Computed values

Within rev-vdW-DF2, the reaction Ru(acac)2(CO)2* → Ru(acac)2(CO)* + CO* on Ru(0001) precovered with 5.7 CO per nm² (1.59 nm² cell, acac: acetylacetonate) is found to have a Ru-C distance in the transition state (breaking bond) of 2.60 Å, a magnitude of the transition state's imaginary frequency (rigid slab) of 160 cm-1, a net Bader charge on the adsorbate in the transition state of -0.52 e and a zero-point correction to the forward barrier of -0.01 eV.
Within rev-vdW-DF2, Ru(C2H4)Cl3(ads) → RuCl3(ads) + C2H4(ads) on mixed-terminated (Al/Ru) RuAl(110) is found to have a Ru-C distance in the transition state (breaking bond) of 3.10 Å, a magnitude of the transition state's imaginary frequency (rigid slab) of 84 cm-1, a net Bader charge on the adsorbate in the transition state of -1.65 e and a zero-point correction to the forward barrier of -0.04 eV.